DFT results

At the r2SCAN+rVV10 level, InIrF₆ in C2/m shows a formation energy from the elements of -2.12 eV atom⁻¹. According to r2SCAN+rVV10, Cs₅TaS₄Br₂ in Amm2 has a shortest Ta–S bond length of 2.27 Å, a shortest Cs–S bond length of 3.38 Å and a shortest Cs–Br bond length of 3.51 Å. According to r2SCAN+rVV10, AgCuSnTe3 in P21/m (remark: metallic, and in good metals electrons carry most of the heat) has a B/G ratio of 3.56, a speed of longitudinal sound waves of 2.82 km s⁻¹, a transverse sound velocity of 1.27 km s⁻¹, a vm of 1.44 km s⁻¹, a ΘD of 144 K and a glass limit of κ_lat of 0.34 W/(m·K). According to r2SCAN+rVV10, C₄H₅O₄NS in P1̄ has a formation energy from the elements of -0.52 eV atom⁻¹. According to r2SCAN, K2ScF5 in C2/m has a hole eff. mass (3° from c) of 24 m_e, a hole effective mass along the b axis of 34 m_e and a hole effective mass at 3 degrees from the direction perpendicular to the bc plane of 39 m_e. According to r2SCAN, Hf₅Co₄Ru in P4/mmm has a density of electronic states at εF of 0.38 per eV per atom. According to r2SCAN, Mg₁₂Ga₆Sn in R3̄ has a L* of 93, an a* of 0.00, a b* (CIELAB color) of 0.00 and a CIELAB chroma C* of 0.00. According to r2SCAN+rVV10, ZnGaAlTe₂Se₂ in P1 has a calculated Eg^dir (with SOC) of 1.99 eV. According to r2SCAN+rVV10, BiNpBr₆ in C2/m has an in-plane hole effective mass of 1.2 m_e, a density of states effective mass of holes of 4.7 m_e, a NV (300 K) of 2.6e+20 cm^-3, an energy separation to the next valence band of the same spin of 0.01 eV and a ΔE to VB top of opposite spin of 1.66 eV. According to r2SCAN, SrAu₆Ge₂ in P4/mmm has a volume-normalised absorption cross-section of a small spherical particle in water over 400–700 nm of 17 μm²/μm³ and a volume-normalised absorption cross-section of a small spherical particle in water over 700–1350 nm of 5.4 μm²/μm³. At the r2SCAN level, the Mössbauer hyperfine parameters of 193Ir in Er₅Ir₄Si₁₀ in P4/mbm shows an Ir Mössbauer isomer shift with respect to iridium metal of 0.56 mm/s. At the r2SCAN level, BaNiRhAs₂ in I4̄m2 shows a number of electrons in occupied 4s states per As atom of 1.7, an EF-referenced center of mass of the occupied As 4s partial DOS of -11.73 eV, a number of electrons in occupied 4p states per As atom of 4.0 and an EF-referenced center of mass of the occupied As 4p partial DOS of -3.90 eV. At the r2SCAN+rVV10 level, Rb₅Nb₂S₄Br₉ in Immm shows an effective mass of holes in the a direction of 0.99 m_e. According to r2SCAN, Ti5Ga4 in P63/mcm has a spectral width of the hyperbolic regime of 0.00 eV and an average interband ε₂ between 800 and 2500 nm of 35. At the r2SCAN level, PtRh₂Te₂ in Ibam shows a L* of 78, an a* of 3, a b* (CIELAB color) of 1 and a CIELAB chroma C* of 3. According to r2SCAN, Ca₃AgGa₂ in Cmmm has an interband ε2 at 3 eV of 7.0 and an interband ε2 at 5 eV of 4.2.